Compound, Space group, System, Functional, Remark, Formation enthalpy [eV/atom]
orthorhombic Cu₄Mn₄PAs₃, Amm2, -, AM05, not the ground state; doubtful: it includes the strain energy of another functional's geometry, -0.03
monoclinic TiVGe₂Si₂, C2, -, MACE-MPA-0 (machine-learned potential), -, -0.37
monoclinic GeSSe, C2, C2-ordered, DFT-PBEsol, -, -0.27
orthorhombic MoCoB, Pnma, -, DFT-PBE, -, -0.45
orthorhombic AlB₃As₄, Imm2, -, PET-OMAD-S (machine-learned potential), doubtful: it includes the strain energy of another functional's geometry, 0.56
rhombohedral AgNbS₃, R3, "R3 chemical order, 50% hetero-pairs", DFT-PBE, doubtful: it includes the strain energy of another functional's geometry, -0.50
cubic V₃Co₃B, Fd-3m, -, DFT-PBE, -, -0.15
monoclinic Sn₃Pb₂Si, Cm, -, DFT-PBEsol, -, 0.19
rhombohedral Cr₃In₂, R-3m, -, PET-OMat-S (machine-learned potential), -, 0.31
trigonal In₃B₅N₈, P3m1, -, r²SCAN+D3(BJ), -, 0.12
LiYZnP2, Pmmm, -, PBEsol+SOC, doubtful: it includes the strain energy of another functional's geometry, -0.77
monoclinic Ge₃SiO₈, P2/m, -, DFT-r2SCAN, -, -2.11
ZrMoN2, P-6m2, -, PET-OMat-S (machine-learned potential), -, -0.90
rhombohedral Nb₂BO, R-3m, -, DFT-PBE, -, -1.17
trigonal InGaSe₂, P-3m1, -, PET-OMAD-S+D3(BJ) (machine-learned potential), -, -0.45
Zr2S3Se, P3m1, -, DFT-r2SCAN, doubtful: it includes the strain energy of another functional's geometry, -1.73
hexagonal NbTiN₂, P-6, -, DFT (LDA), doubtful: it includes the strain energy of another functional's geometry, -1.87
NbVO5, Pnma, -, PBE+U, -, -2.72
rhombohedral NbSiC₂, R3m, -, PET-OMAD-S (machine-learned potential), -, 0.10
rhombohedral TiBiO₃, R-3, -, PBE+D3(BJ), -, -2.10
AuAg9In2, Cmmm, -, DFT-PBE, -, -0.04
tetragonal Zr₄TaC₅, I4/mmm, -, DFT (LDA), -, -0.89
trigonal GaAl₂N₃, P3m1, "P3m1 chemical order, 17% hetero-pairs", PBEsol+D3, doubtful: it includes the strain energy of another functional's geometry, -1.18
Pt3Zn3Sn2, Pm, -, DFT-PBE, -, -0.35